Simulation summary

Crystal	System	Method	Remark	Result
bare Au(111)	ordered monolayer of the carboxylic acid C9H18O2 (R-COOH → RCOO* + ½ H2, R = octyl), 3.92 molecules per nm², 2 per cell	optB88-vdW on rev-vdW-DF2 geometries	not checked against measurements; without the herringbone reconstruction	grafting energy per molecule from the vapour onto the ungrafted surface (favourable when negative) -0.65 eV
thermal ALD of Mo on Mo(110) from MoO2F2, then SiH(CH3)3	doses: 10 Pa for 2 s then 100 Pa for 10 s, with 5 s purges	a mean-field microkinetic model on RPBE//rev-vdW-DF2 (worse than guessing on published processes)	this model missed its lab check; some by-products' volatility is assumed; saturation is unsure, as dense layers rebuild the surface; no growth of Mo; that may be false, as this functional puts deposition too far uphill	net Mo atom uptake per ALD cycle at 100 °C 0.00 atoms/nm²
the gas-phase ion-pair formation e⁻ + NbF2Cl3 → NbF2Cl2⁺ + Cl⁻ + e⁻	-	PBE0-D3(BJ)//ωB97X-D3(BJ)	not checked against measurements	0 K thermochemical threshold energy 7.72 eV
Sc/Nb co-substituted Pca2₁ ZrO₂ (Sc on 3.12% of cation sites, Nb on 3.12% of cation sites)	zero pressure, one Zr₃₀ScNbO₆₄ SQS	hybrid DFT (HSE06)	not checked against measurements	arithmetic mean of the Voigt and Reuss bulk moduli 203 GPa; Hill shear modulus, GH 108 GPa
gaseous TaF(NH2)	name: amidofluorotantalum	ωB97M-V//ωB97X-D3(BJ)	not checked against measurements; a ground state's spin is unsure	VIE 7.52 eV; adiabatic ionization energy (AIE) 7.33 eV; vertical electron affinity (VEA) 0.56 eV; adiabatic EA 0.70 eV; first VDE of the corresponding monoanion 1.16 eV
the reaction CHOH* → CH* + OH* on Ir(111) precovered with 7.8 CH per nm²	1.03 nm² cell	harmonic transition-state theory on rev-vdW-DF2	this method missed its lab check on clean surfaces' barriers	log10 of the forward rate coefficient in s⁻¹ at 200 °C 5.3; log10 of the forward rate coefficient in s⁻¹ at 300 °C 6.5; log10 of the forward rate coefficient in s⁻¹ at 400 °C 7.4; log10(k_rev/s⁻¹) at 300 °C, per site at unit coverages 6.1
Y adatom on free-standing graphene with a divacancy having 4 edge C atoms substituted by N	at the site where it adsorbs	r2SCAN+rVV10	-	Bader effective charge of Y, positive for electron loss 2.05 e; Hirshfeld magnetic moment of Y 0.00 Bohr magnetons; total magnetic moment 0 Bohr magnetons; closest Y–N distance 2.19 Å; closest Y–C distance 2.83 Å
amorphous InGaZnO4 (cooled at 270 K/ps)	H atom (neighbours Ga at 1.63 Å (which has 3 O), Zn at 2.02 Å (4 O), In at 2.19 Å (5 O); nearest O at 2.54 and 2.63 Å) at an O vacancy holding one H (charge 0; as H on metal; the missing O was bonded to 2 In, 1 Ga and 1 Zn; nearest metals Ga at 1.8 Å, Zn at 1.8 Å, In at 2.3 Å, In at 3.5 Å and In at 3.6 Å)	DFT (r2SCAN)	a learned potential made the glass; this form is never the stable one in HSE06	Ns↑ − Ns↓ in the atom's PAW sphere 0.002 electrons
bare Si(001)-2×1 surface with one Ge atom buried just below the reaction site	reaction SiH4(g) → SiH3* + H* (dissociative adsorption) at the two atoms of one dimer (bare Si and bare Si), cell cross-section 2.36 nm² parallel to the surface	HSE06-D3(BJ)//r2SCAN+rVV10	r2SCAN+rVV10 missed its lab check on barriers	activation barrier from the adsorbed state 0.26 eV; transition-state energy relative to the separated reactants -0.25 eV; activation energy for the back reaction 2.09 eV
amorphous In-Ga-Zn oxide (In:Ga:Zn = 2:1:2)	O atom (bonded to 1 In, 1 Ga and 1 Zn at 1.81 to 2.08 Å), defect-free, quenched sample 2	HSE06 on r2SCAN geometries	such values missed their lab check; a learned potential made the glass	¹⁷O quadrupole coupling constant (C_Q) 4.27 MHz
a-Ga₂O₃	O atom (bonded to 3 Ga; 2.65 Å from the defect) (the 3rd highest in coupling of 3 such) at an O vacancy holding two H (charge +2; as one H on metal and a hydroxyl; the missing O was bonded to 3 Ga; nearest metals Ga at 1.8 Å, Ga at 1.9 Å, Ga at 2.4 Å, Ga at 3.1 Å and Ga at 3.5 Å)	DFT (r2SCAN)	such values missed their lab check; a learned potential made the glass	¹⁷O quadrupole coupling constant (C_Q) 3.68 MHz; electric field gradient asymmetry parameter 0.49
SiH₄ on clean W(110)	coverage 0.88 per nm², reacted: split into SiH3 (on W) and H (on W), 1 Si-H bond opened	rev-vdW-DF2	the same calculation in r2SCAN+rVV10 missed its lab check; other products may be lower	ΔE_ads, reactive, from the gas phase (exothermic < 0) -3.06 eV
gas-phase reaction SiHCl₃ + (CH₃)₃CNH₂ → SiCl₃NHC(CH₃)₃ + H₂	-	PW6B95-D3(BJ)//ωB97X-D3(BJ)	the same calculation in ωB97M-V missed its lab check on activation energies	Δ‡H at 298 K (singlet PES, referenced to separated reactants) 136.4 kJ/mol
anatase TiO2 with 2 In for Ti and 2 Sb for Ti in 8 formula units	lowest arrangement found, stress-free, space group P2221	r2SCAN+rVV10	not checked against measurements	proportion of the valence band edge derived from oxygen states 0.98; fraction of Ti character at the bottom of the conduction band 0.77; fraction of O character at the bottom of the conduction band 0.10; fraction of Sb character at the bottom of the conduction band 0.07; fraction of In character at the bottom of the conduction band 0.06
interstitial La atom in a-SiC:H with 42% H	energetically preferred site of each cell, arithmetic mean over cells	HSE06 on r2SCAN geometries	not checked against measurements; the glass is a bond-switching model; charge or spin leaves the guest in some cells	donor level (+1/0) above Ev 2.46 eV
acetic acid adsorbed on bare β-Mo2N(001)	intact molecule, surface coverage 0.69 nm^-2	rev-vdW-DF2	the surface is metastable, as it has a lower form	shortest C(adsorbate)-Mo(surface) bond length 2.28 Å